Computed values

crystal & system & theory & remark & result \\
\hline
Si(001)-(2×1) surface terminated with hydrogen except at the reaction site & band of the symmetric Si-H stretch of SiH3 bonded to Si (one mode per cell) at the reacting site after the step Si2H6(g) → Si2H5* + H* (at the two atoms of one dimer (bare Si and bare Si)), 2.4 nm² cell & rev-vdW-DF2 & the product may have lower forms & ν̃_harm 2129 cm^-1 \\
α-cristobalite SiO$_{2}$(101) with a single-silanol density of 4.9 nm⁻² & band of the skeletal bend at N bonded to two C and Hf (mixed with the Hf-N stretch of N bonded to two C and Hf; rock of CH3 bonded to N; one mode per cell) at the reacting site after the step O-H* + HfCp(NMe2)3 → O-Hf(C5H5)(NMe2)2* + HNMe2, 1.6 nm² cell & r²SCAN+rVV10 & such values missed their lab check in r2SCAN+rVV10; the product may have lower forms & ν̃_harm 498 cm^-1; vibrational wavenumber in the harmonic approximation with hydrogen exchanged for deuterium 438 cm^-1 \\
β-Si$_{3}$N$_{4}$(0001) with 6.0 NH$_{2}$/nm² and 6.0 NH/nm² & band of the rock of NH2 bonded to Si (the lower in wavenumber of 2 such; one mode per cell) at the reacting site after the step N-MoF5* + N2H4 → N-MoF4(NHNH2)* + HF (earlier: MoF6 binds at N-H and loses F as HF; one surface proton had also moved), 1.5 nm² cell & PBEsol & such values missed their lab check in r2SCAN+rVV10; the product may have lower forms; less sure, as it couples to atoms that were held & ν̃_harm 740 cm^-1 \\
germanium & substitutional N complexed with substitutional Sb (NGe–SbGe), at the measured lattice, charge 0, C3v symmetry, local vibrational mode: the only one, 2-fold degenerate & PBEsol & - & vibrational wavenumber in the harmonic approximation using a cell with 64 sites and a single k point 563 cm^-1 \\
baddeleyite-type hafnium(IV) oxide & Ba atom occupying a Hf lattice site complexed with the H interstitial ($\mathrm{Ba_{Hf}}$–$\mathrm{H_{i}}$), charge -1, C1 symmetry, local vibrational mode: the 2nd highest of 2, a bend or wag of H across its bond to O & RPBE at r²SCAN's lattice & - & ν$_{harm}$ 902 cm^-1 \\